HgAgSBr in #51
functional: r2SCAN+D4
magnetic moment: 0.00 μB/atom

ScAgSe2 in #156
functional: r2SCAN+rVV10
magnetic moment: 0.00 μB/atom

Al3BC3 in #185
functional: DFT-r2SCAN
magnetic moment: 0.00 μB/atom

TiZrK4O6 in #8
functional: DFT-r2SCAN
magnetic moment: 0.00 μB/atom

NiBaPH in #123
functional: DFT-r2SCAN
magnetic moment: 0.00 μB/atom

YNi2GeP in I4mm
functional: DFT-r2SCAN
magnetic moment: 0.00 μB/atom

CdLi4As2 in #25
functional: r2SCAN+rVV10
magnetic moment: 0.00 μB/atom

InPt2Y in #225
functional: DFT-r2SCAN
magnetic moment: 0.00 μB/atom

MgLiPO4 in #33
functional: r2SCAN+rVV10
magnetic moment: 0.00 μB/atom

LaHgTe in P4/nmm
functional: DFT-r2SCAN
magnetic moment: 0.00 μB/atom

As2S3 in C2
functional: r2SCAN+D4
magnetic moment: 0.00 μB/atom

LiIr2Sb in Fm-3m
functional: DFT-r2SCAN
magnetic moment: 0.00 μB/atom